| Formula | Symmetry | Case | Functional | Remark | Result |
|---|---|---|---|---|---|
| CaSb2F12 | P-1 | (001) surface | HSE06, as a correction to r2SCAN+rVV10 | - | E_vac − E_VBM (HSE06) 12.44 eV; HSE06 electron affinity of the most stable surface 4.81 eV |
| Sc2MoO6 | P321, no. 150 | (10-10) surface | HSE06, as a correction to r2SCAN | a learned potential puts a cut that couldn't be used 0.10 J/m² lower | E_vac − E_VBM (HSE06) 9.18 eV; HSE06 electron affinity 5.52 eV |